According to r2SCAN, an In atom (neighbours O at 2.07, 2.07, 2.08 and 2.10 Å; nearest metal Zn at 3.09 Å; 2.3 Å from the defect) at an O vacancy with one H 3.2 Å away (charge 0; as H on metal; the missing O was bonded to 3 In and 1 Ga; the metals nearest to the vacant site are In at 1.9 Å, Zn at 2.1 Å, In at 2.3 Å, Ga at 3.0 Å and Ga at 3.5 Å) in underdense amorphous InGaZnO4 of density 5.53 g/cm³ (remark: a learned potential made the glass; this form is never the stable one in HSE06) has a s-orbital spin population in the atom's PAW sphere of 0.016 electrons, a p-orbital spin population in the atom's PAW sphere of 0.004 electrons and a spin-up minus spin-down d occupation in the atom's PAW sphere of 0.002 electrons.
At the HSE06 on r2SCAN geometries level, a Ga atom (neighbours O at 1.93, 1.99, 2.03 and 2.05 Å; H at 1.82 Å; nearest metal Ga at 2.97 Å; 1.67 Å from the defect) at an O vacancy holding one H (charge 0; as H on metal; the missing O was bonded to 2 Ga; nearest metals Ga at 1.7 Å, Ga at 2.1 Å, Ga at 2.7 Å, Zn at 2.8 Å and Zn at 3.1 Å) in amorphous In-Ga-Zn oxide (In:Ga:Zn = 1:4:1) (remark: a learned potential made the glass; it may ionize in a larger cell; this form is never the stable one in HSE06) shows a s-orbital spin population in the atom's PAW sphere of 0.044 electrons, a p-orbital spin population in the atom's PAW sphere of 0.042 electrons and a spin-up minus spin-down d occupation in the atom's PAW sphere of 0.013 electrons.
At the r2SCAN level, an O atom (neighbours Zn at 2.03 Å (which has 4 O), In at 2.14 Å (3 O), In at 2.17 Å (5 O), In at 2.21 Å (6 O); 3.26 Å from the defect) at an O vacancy with one H 2.7 Å away (charge 0; as H on metal; the missing O was bonded to 2 In and 2 Zn; the metals nearest to the vacant site are In at 2.0 Å, Zn at 2.0 Å, In at 2.2 Å, Zn at 2.7 Å and Ga at 3.6 Å) in a-In–Ga–Zn–O with cation ratio In:Ga:Zn = 5:1:6 (remark: a learned potential made the glass; this form is never the stable one in HSE06) shows a s-orbital spin population in the atom's PAW sphere of 0.005 electrons and a p-orbital spin population in the atom's PAW sphere of 0.044 electrons.
At the LAK on r2SCAN geometries level, a Ga atom (neighbours O at 1.83, 1.89, 1.94 and 1.99 Å; nearest metal Ga at 2.91 Å; 1.65 Å from the defect) at an O vacancy (charge +1; the missing O was bonded to 3 Ga; nearest metals Ga at 1.6 Å, Ga at 1.8 Å, Ga at 2.1 Å, In at 3.1 Å and Ga at 3.6 Å) in amorphous oxide of In and Ga in the atomic ratio 1:2 (remark: a learned potential made the glass; it may ionize in a larger cell; this form is never the stable one in HSE06) shows a s-orbital spin population in the atom's PAW sphere of 0.040 electrons, a p-orbital spin population in the atom's PAW sphere of 0.046 electrons and a spin-up minus spin-down d occupation in the atom's PAW sphere of 0.016 electrons.
At the LAK on r2SCAN geometries level, an In atom (neighbours O at 2.08, 2.17, 2.19, 2.27 and 2.47 Å; nearest metal Ga at 2.97 Å; 1.94 Å from the defect) at an O vacancy with one H 2.3 Å away (charge 0; as H on metal; the missing O was bonded to 2 In and 1 Ga; the metals nearest to the vacant site are Ga at 1.6 Å, In at 1.9 Å, In at 3.3 Å, In at 3.4 Å and Ga at 3.6 Å) in a-In–Ga–Zn–O with cation ratio In:Ga:Zn = 2:3:1 (remark: a learned potential made the glass; this form is never the stable one in HSE06) shows a s-orbital spin population in the atom's PAW sphere of 0.065 electrons, a p-orbital spin population in the atom's PAW sphere of 0.064 electrons and a spin-up minus spin-down d occupation in the atom's PAW sphere of 0.013 electrons.